r2SCAN meta-GGA predicts that Sc$_3$Zn$_2$Ga(11$\bar{2}$0) in P$\bar{3}$m1 (7.0 Å slab) has a work function φ of 3.99 eV. DFT (PBEsol) predicts that Y$_3$RhGa$_3$Sn$_2$(10$\bar{1}$0) in P$\bar{6}$2m (18.6 Å slab) has a work function φ of 3.52 eV. r2SCAN meta-GGA gives the (101) surface of Ag3Cu7 in P4/mmm (11.2 Å film) a work function φ of 4.28 eV. HSE06 hybrid DFT gives Pd$_3$AsSe(001) in C2/m (12.8 Å slab) a work function φ of 5.02 eV.